## rutile TiO2 with 1 Sr for Ti and 2 Ta for Ti in 16 formula units, lowest arrangement found, stress-free, space group P1, the ideal rutile cell's axes a ≤ b
PBEsol on r2SCAN+rVV10 geometries results
remark: not checked against measurements; the rutile cell can't hold a distortion that may lower it
mean Born effective charge of Sr along a: 2.74 e
mean Born effective charge of Sr along b: 2.82 e
mean Born effective charge of Sr along c: 3.01 e
mean Born effective charge of Ti along a: 5.90 e
mean Born effective charge of Ti along b: 5.89 e
mean Born effective charge of Ti along c: 7.12 e